Simulation summary

At the HISS level, bromine replacing oxygen (BrO) in bixbyite In2O3 (Ia-3) (net magnetization 1 μB (q = +2), 0 μB (q = +1)) shows a generalized coordinate change ΔQ, charge states +2/+1 of 5.09 amu^½ Å and a maximum displacement of any atom between the q = +2 and q = +1 geometries of 0.31 Å.
At the HSE06 hybrid DFT level, the vacancy-aluminum pair (VZn–AlZn) in Ga1 In1 O4 Zn1 (P2/m) (ordered cation arrangement, net magnetization 1 μB (q = +2), 0 μB (q = +1)) (remark: one charge is never the lowest (negative U)) shows a generalized coordinate change ΔQ, charge states +2/+1 of 3.11 amu^½ Å and a maximum displacement of any atom between the q = +2 and q = +1 geometries of 0.27 Å.
According to r2SCAN meta-GGA, the magnesium-boron pair (MgSi–BC) in 4H-SiC (on the hexagonal C and hexagonal Si sites, magnetic moment 0 μB in the +3 charge state and 1 μB in the +2 state, metastable configuration at charge +2) (remark: it has rearranged away from the named sites; the same atoms are lower as another defect; one charge is never the lowest (negative U); one charge would lose its carrier to a band) has a generalized coordinate change ΔQ, charge states +3/+2 of 7.41 amu^½ Å and a maximum displacement of any atom between the q = +3 and q = +2 geometries of 1.26 Å.
According to HSE06 hybrid DFT, N-on-O substitutional defect near the amorphous Al2O3/amorphous InGa3Zn2O8 heterointerface (z = 0.7 Å into a-Al2O3 (z = 0 at interface 1), bonding neighbors: 3 Al) (remark: one site in one model; includes a wider rearrangement of the stack; not converged with the cell's size; this method missed its lab check; includes rebonding) has an offset ΔQ of the potential energy minima in the configuration coordinate diagram, +1/0 of 14.3 amu^½ Å.
At the HSE06 hybrid DFT level, the vacancy-aluminum pair (VO–AlHf) in monoclinic HfO2 (P21/c) (O site with Hf coordination number 3 and average bond distance 2.08 Å, supercell moment 1 μB for charge +2, 0 μB for charge +1, metastable atomic arrangement for charge +1) shows a generalized coordinate change ΔQ, charge states +2/+1 of 5.08 amu^½ Å and a maximum displacement of any atom between the q = +2 and q = +1 geometries of 0.50 Å.
According to HSE06 hybrid DFT, technetium replacing silicon (TcSi) in beta-Si3N4 (μ_tot(q = -2) = 1 μB, μ_tot(q = -3) = 0 μB, q = -2 in a metastable atomic configuration) (remark: one charge is never the lowest (negative U)) has a generalized coordinate change ΔQ, charge states -2/-3 of 1.81 amu^½ Å and a maximum displacement of any atom between the q = -2 and q = -3 geometries of 0.15 Å.
According to HISS, Ir on Si's site in diamond cubic Si (Fd-3m) (net spin 1 μB at charge 0 and 0 μB at charge -1) has a generalized coordinate change ΔQ, charge states 0/-1 of 2.15 amu^½ Å and a maximum displacement of any atom between the q = 0 and q = -1 geometries of 0.11 Å.
At the DD-r2SCAN level, the hydrogen-zirconium pair (H_i–Zr_Si) in alpha-quartz SiO2 (μ_tot(q = 0) = 1 μB, μ_tot(q = -1) = 0 μB, q = -1 in a metastable atomic configuration) (remark: one charge is never the lowest (negative U)) shows a generalized coordinate change ΔQ, charge states 0/-1 of 11.10 amu^½ Å and a maximum displacement of any atom between the q = 0 and q = -1 geometries of 1.44 Å.
At the r2SCAN meta-GGA level, lanthanum replacing zirconium (LaZr) in zircon-type ZrSiO4 (net magnetization 1 μB (q = 0), 0 μB (q = -1)) (remark: depends on the cell's size; less sure for a partly filled level) shows a generalized coordinate change ΔQ, charge states 0/-1 of 0.41 amu^½ Å and a maximum displacement of any atom between the q = 0 and q = -1 geometries of 0.01 Å.
At the DD-r2SCAN level, Hf on Al's site next to a vacancy of N in wurtzite AlN (P63mc) (net spin 1 μB at charge +1 and 2 μB at charge 0) shows a generalized coordinate change ΔQ, charge states +1/0 of 1.51 amu^½ Å and a maximum displacement of any atom between the q = +1 and q = 0 geometries of 0.09 Å.
According to HISS, boron replacing magnesium (BMg) in rock-salt MgO (net magnetization 0 μB (q = +1), 1 μB (q = 0)) has a generalized coordinate change ΔQ, charge states +1/0 of 1.52 amu^½ Å and a maximum displacement of any atom between the q = +1 and q = 0 geometries of 0.22 Å.
At the DD-r2SCAN level, palladium replacing zirconium (PdZr) in monoclinic ZrO2 (P21/c) (μ_tot(q = +2) = 2 μB, μ_tot(q = +1) = 1 μB, q = +1 in a metastable atomic configuration) (remark: the same atoms are lower as another defect) shows a generalized coordinate change ΔQ, charge states +2/+1 of 2.67 amu^½ Å and a maximum displacement of any atom between the q = +2 and q = +1 geometries of 0.17 Å.